PbIn2SnO6 (R-3, rhombohedral) / DFT-PBEsol / mean atomic volume: 15.8 A^3/atom
PtCoNi (P3m1, trigonal) / DFT (LDA) / formation energy from the elements: 0.08 eV atom⁻¹
VMoB2 (Amm2, orthorhombic) / PBEsol+DMFT / calculated band-gap energy: 0.00 eV
MnAg5Al (P4/mmm, tetragonal) / TM / DOS within ~0.4 eV of EF: 0.412 states/eV per atom / largest local magnetic moment (spin contribution): 4.141 μ_B